Computed values

[r²SCAN] Mg6IrPd2 (No. 164): real part of the dielectric function at 633 nm = -9.9, imaginary part of the dielectric function at 633 nm = 16
[r2SCAN+rVV10 shifted to the HSE06 gap] Ca3BiP (No. 15): b-axis refractive index at 589 nm = 3.82, refractive index at 28° from [001] at a wavelength of 589 nm = 3.83, refractive index n at 47° from [100] (λ = 589 nm) = 3.88
[r²SCAN] Rb3YPu2O9 (No. 156): volume per atom = 16 Å^3/atom
[HSE06] CaSc2I6 (No. 2): calculated smallest direct band-gap energy Eg,dir = 1.01 eV, bandgap calculated with spin–orbit coupling (SOC) = 0.97 eV
[r²SCAN] W4Ni2C (Fd-3m): tungsten 5d density of states at the Fermi energy per eV per tungsten atom = 0.58, nickel 3d density of states at the Fermi energy per eV per nickel atom = 0.46, carbon 2p density of states at the Fermi energy per eV per carbon atom = 0.11
[r²SCAN] AcIrSbO (No. 129): calculated Eg = 0.0 eV
[HSE06] Ba2GaTiSe5 (No. 36): calculated smallest direct band-gap energy Eg,dir = 1.85 eV
[r²SCAN] Rh4PdPt8 (No. 12): rhodium 4d density of states at the Fermi energy per eV per rhodium atom = 1.56, palladium 4d density of states at the Fermi energy per eV per palladium atom = 0.93, platinum 5d density of states at the Fermi energy per eV per platinum atom = 1.12
[r²SCAN] PdGe (No. 194): magnitude of e²qQ/h at the Ge site = 1.51 MHz, highest ν_NQR(Ge) = 0.252 MHz
[r²SCAN] Ag2AuTe3 (No. 71): optical reflectivity R at 450 nm = 37 %, optical reflectivity R at 550 nm = 25 %, optical reflectivity R at 633 nm = 73 %, optical reflectivity R at 650 nm = 77 %
[r²SCAN] CaMg5Rh6 (No. 71): volume per atom = 16 Å^3/atom
[r²SCAN] Ti5MoRh4 (No. 123): E_f = -0.7 eV per atom